{"formula": "Cu(hfac)(vtms) adsorbed on Al/Cu-terminated θ-CuAl2(101)", "case": "hfac: hexafluoroacetylacetonate, vtms: vinyltrimethylsilane, SiC5H12", "xc": "rev-vdW-DF2", "remark": "some starts fell apart, so it may be short-lived", "nearest-neighbour distance from adsorbate Cu to surface Cu [Å]": 2.45, "d_min(Cu–Al), adsorbate Cu to surface Al [Å]": 2.51, "d_min(O–Al), adsorbate O to surface Al [Å]": 1.86, "d_min(O–Cu), adsorbate O to surface Cu [Å]": 2.20, "longest Cu-C bond length in the adsorbate [Å]": 2.15, "r_max(C–C), adsorbate-internal bonds [Å]": 1.50}